Q: What does rev-vdW-DF2//r²SCAN+rVV10 give for H2 adsorbed on amorphous Si₃N₄ slab with NH₂ and NH densities of 4.3 and 4.3 nm⁻² bearing the N-MoCl₄* species left when MoCl₅ reacts with N-H* and gives off HCl (surface cell area 1.16 nm²) (remark: not checked against measurements; one patch of a glass that a learned potential made; the precursor's own reaction is doubtful; the slab has a lower form)?
A: The E_ads of the molecule (negative = bound) is -0.08 eV.

Task: estimate the rev-vdW-DF2 result for CH₃CH(CH₃)OH* → CH₃C(CH₃)OH* + H* on Ir(111) precovered with 11.6 F/nm² (supercell area of 1.03 nm²) (remark: the barrier may be too low, as DFT didn't follow the whole path).
Answer: stretched C-H bond length in the TS geometry (bond breaking) 1.62 Å, ν‡ (magnitude of the imaginary frequency, fixed slab) 538 cm^-1, Q_ads^TS (Bader, net) 0.65 e and zero-point energy correction to the forward activation energy -0.17 eV

Task: estimate the r²SCAN + a Boltzmann size-effect model result for β1-Ni₃Si ((111)-oriented single crystal, current in the (111) plane at 90° to [101̄], completely diffuse boundary scattering at the surfaces) (remark: not checked against measurements; its bulk resistivity comes from a calculation that missed its lab check).
Answer: ρ_film (5 nm, 295 K) 63.6 uOhm cm, ρ_film (10 nm, 295 K) 49.8 uOhm cm and ρ_film (20 nm, 295 K) 42.4 uOhm cm

Q: What does TASK give for interstitial H near the interface of nitrided SiO2 on 4H-SiC(11-20) (1.5 Å into the 4H-SiC from interface 2, bonded to 1 N at charge +1, bonded to 2 Si at charge -1) (remark: one site in one model; a metastable level in HSE06; its depth differs with its charge; the same calculation in HSE06 missed its lab check)?
A: The 0/-1 trap level above the valence band edge of 4H-SiC is 1.71 eV.